- CuF₃, v_F (q = 0) in a sheet, supercell size: 32 atoms, chemical potential limit: F-rich: r2SCAN (remark: doubtful: two programs disagree under PBEsol) defect formation energy 2.00 eV
- monoclinic Ga₂Se₃, Nb_Ga (site 2 of 2), 1 out of 12: LDA net spin moment of the cell 1.993 μB, largest spin moment on one atom 1.083 μB
- rhombohedral IrCuS₂ [R3̄m, no. 166], (112̄0) surface plane, t_film = 7.1 Å: HSE12s calculated smallest direct gap 1.293 eV
- In3PAs2 [P-3m1], (10-10) surface, 6.8 Å film: r2SCAN mean distance to the nearest neighbour 2.687 Å, distance between the film's outermost nuclei 6.928 Å, shortest distance between two atoms 2.600 Å
- MgNiSi [Pnma], (010) surface, 11.9 Å film: HSE06 (remark: doubtful: it includes the strain energy of another functional's geometry) surface energy 1.49 J/m²
- tetragonal AlCo₂Zr₂ [P4/mbm, no. 127], (100) surface plane, t_film = 10.3 Å: SOGGA (remark: doubtful: it includes the strain energy of another functional's geometry) surface energy 2.33 J/m²
- HfW2 [P63/mmc], Mn substituting for W (6-fold site), 1 in 24: HSE06 density of states within about 0.4 eV of the Fermi level 0.367 states/eV per atom
- monoclinic Zn₄Mg₂S₅Te [Cm, no. 8]: MACE-MPA-0 (machine-learned potential) bulk modulus 54 GPa
- Ca2IrSn8 [P4/mmm], Sr substituting for Ca, 1 in 8: r2SCAN substitution energy -0.10 eV
- tetragonal Zn₄NiZr₅ [P4/mmm, no. 123], (110) surface plane, t_film = 9.2 Å: PBEsol density of states within about 0.2 eV of the Fermi level 1.037 states/eV per atom
- tetragonal Mo₄Ta₅ [I4/mmm, no. 139], (100) surface plane, t_film = 4.8 Å: PBEsol calculated band gap 0.00 eV
- ScHfMo4 [F-43m], neutral Hf-on-Sc antisite, 24-atom cell, from the pure elements: r2SCAN-L (remark: doubtful: it includes the strain energy of another functional's geometry) defect formation energy -0.53 eV
- tetragonal ordered CoGa₀.₈Al₀.₂ [P4/mmm, no. 123], (110) surface plane, t_film = 6.0 Å: HSE06 density of states within about 0.2 eV of the Fermi level 0.411 states/eV per atom
- monoclinic V₃Ti₂Si₄ [P2₁/c, no. 14], (010) surface plane, t_film = 12.8 Å: LDA (remark: doubtful: it includes the strain energy of another functional's geometry) surface energy 2.91 J/m²
- TaW2S5Se [Cm]: r2SCAN+D3(BJ) density of states within about 0.4 eV of the Fermi level 0.352 states/eV per atom
- monoclinic BaSbP₂ [C2/m, no. 12]: HSEsol calculated band gap 0.00 eV
- trigonal Ni₃CoFe₂ [P3̄m1, no. 164], (101̄0) surface plane, t_film = 8.5 Å: r2SCAN-L work function 4.61 eV
- monoclinic Ni₅Ir [C2/m, no. 12], (110) surface plane, t_film = 12.8 Å: PBEsol density of states within about 0.2 eV of the Fermi level 1.686 states/eV per atom, spin polarisation near the Fermi level -35.00 %, largest spin moment on one atom 0.657 μB
- La2Au [Pnma]: HISS density of states within about 0.4 eV of the Fermi level 0.716 states/eV per atom
- monoclinic TaZr₂TiSe₈ [C2/m, no. 12], Te_Se (site 1 of 4), 1 out of 16: HSE06+D3(BJ) density of states within about 0.4 eV of the Fermi level 0.254 states/eV per atom
- tetragonal Al₂AgZr₂ [P4/mbm, no. 127], (100) surface plane, t_film = 16.6 Å: r2SCAN+SOC calculated band gap 0.00 eV
- B2 RuV, Sn_V, 1 out of 16: MACE-MPA-0 (machine-learned potential) substitution energy 0.16 eV
- monoclinic NiK₂Cs₂O₄ [Cm, no. 8]: PBEsol density of states within about 0.4 eV of the Fermi level 0.629 states/eV per atom, spin polarisation near the Fermi level -82.91 %, largest spin moment on one atom 0.846 μB, energy of mixing from Cs4NiO4 and K4NiO4 in the C2/m structure 20.61 meV/atom
- C15 Cr₂Ta, Mn_Ta, 1 out of 8: r2SCAN substitution energy 0.79 eV